First-principles data

| Compound | Space group | Case | Method | Remark | Result |
|---|---|---|---|---|---|
| monoclinic zirconium dioxide | - | substitutional titanium on the zirconium site, most stable geometry for each charge state | hybrid DFT (HSE06) | not checked against measurements | relaxation volume (charge 0) -5.4 Å³; slope of the formation energy with tensile biaxial strain in the (001) plane (charge 0) 111 meV/%; slope of the formation energy with tensile strain under uniaxial stress along [100] (charge 0) 34 meV/% |
| carbon (C) | #227 | defect pair of a vacancy and substitutional germanium, most stable geometry for each charge state | hybrid DFT (HSE06) | - | transition level above the valence band top at a hydrostatic volume change of -1.5% (0/-1) 1.943 eV; transition level above the valence band top at a hydrostatic volume change of +1.5% (0/-1) 1.930 eV; transition level above the valence band top at -2% biaxial strain in the (001) plane in the most favourable orientation (0/-1) 1.727 eV; transition level above the valence band top at +2% biaxial strain in the (001) plane in the most favourable orientation (0/-1) 1.609 eV; transition level above the valence band top at -1% strain under uniaxial stress along [110] in the most favourable orientation (0/-1) 1.878 eV; transition level above the valence band top at +1% strain under uniaxial stress along [110] in the most favourable orientation (0/-1) 1.829 eV |